Computed values

Ta₅VSe₄ (space group Cmmm) was studied in HISS (remark: doubtful: it includes the strain energy of another functional's geometry), where its ΔE_mix vs. I4/mmm Ta₃Se₂ and I4/mmm V₃Se₂ equals -30.92 meV/atom.